Computed values

[PBEsol] Ca2ScRh7P3 (I-4m2), Y substituting for Ca, 1 in 4: substitutional energy = -1.13 eV
[PBEsol+SOC] tetragonal PTO (No. 99), substitutional vanadium on the Ti site, 1 of 8 replaced: M_tot per cell = 0.995 μ_B, largest local magnetic moment (spin contribution) = 0.858 μ_B, largest magnitude of the atomic orbital moment μL = 0.035 μ_B
[r²SCAN+SOC] Ta6AlGe (Pm-3), In substituting for Ge, 1 in 4: mean density of states in a window of roughly ±0.4 eV centred on EF = 0.997 states/eV per atom
[HSE06] Ti-Ta-W compound TiTaW2 (No. 44), (010)-oriented surface, thickness t = 9.0 Å (remark: doubtful: it includes the strain energy of another functional's geometry): surface formation energy = 2.89 J/m2